Calculated properties

monoclinic ZnCaTlBr5 in C2/c, monoclinic was studied in r²SCAN+rVV10, where its theoretical spin-orbit-corrected direct band-gap energy equals 4.03 eV.
V3PtN in Pm-3m was studied in r2SCAN, where its normalized volume derivative of the magnetic moment, (V/M)(dM/dV) equals 2.64 and its bulk modulus equals 226 GPa.
monoclinic CuRb2AsO4 in P21/m, monoclinic was studied in r2SCAN, where its me* equals 0.65 m0.
Within r²SCAN+U, monoclinic Cu3Al2Se6O18 in P21/c, monoclinic is found to have an E_above_hull of 0.0 meV atom⁻¹ and a mass density of 4.50 g/cc.
Within r2SCAN, monoclinic Ga3Cr2Nb4C3 in C2/c, monoclinic is found to have a maximum sphere-projected spin moment of 1.95 μB and a relative energy of the lowest-lying non-altermagnetic spin structure (lowest altermagnet taken as zero) of -92 meV per magnetic atom.
Y5RuAu2 in Pbam was studied in r2SCAN, where its optical absorption per unit volume of a small spherical particle in water between 400 and 700 nm equals 19 μm²/μm³ and its optical absorption per unit volume of a small spherical particle in water between 700 and 1350 nm equals 6.9 μm²/μm³.
TiNbVMo in F-43m was studied in r2SCAN, where its ε2^inter(3 eV) equals 20 and its ε2^inter(5 eV) equals 13.
orthorhombic TaBr2Cl2 in Immm, orthorhombic was studied in r²SCAN+rVV10, where its electric field gradient Vzz at Ta equals -16.3 ×10²¹ V/m², its EFG asymmetry parameter η at the Ta site equals 0.55, its magnitude of the Ta quadrupole coupling constant equals 1251 MHz, its frequency of the uppermost Ta NQR line equals 260 MHz, its electric field gradient Vzz at Cl equals 5.15 ×10²¹ V/m² and its EFG asymmetry parameter η at the Cl site equals 0.22.